Q: What does DFT-r2SCAN give for N substituting for O (next to 2 Ti) in Ba3Ti2PbO9 (P-3m1) (1 in 18)?
A: The calculated largest energy gap near the Fermi level is 1.012 eV and the calculated gap between the highest occupied and lowest unoccupied levels is 0.000 eV.

Task: estimate the DFT-HSE06 result for the (100) facet of Ba2Pt2In (C2/c, No. 15) (film 10.1 angstroms in thickness).
Answer: calculated band gap 0.00 eV